Computed values

rev-vdW-DF2 run on Al(N(CH3)2)I adsorbed on Al-terminated γ-TiAl(110) finished: shortest Al–Ti bond length between adsorbate and surface = 2.60 Å, shortest bond between an Al atom of the adsorbate and an Al atom of the surface = 2.72 Å, shortest N–Al bond length between adsorbate and surface = 2.05 Å, aluminum–nitrogen bond length in the adsorbate = 1.96 Å, carbon–nitrogen bond length in the adsorbate = 1.48 Å, aluminum–iodine bond length in the adsorbate = 2.60 Å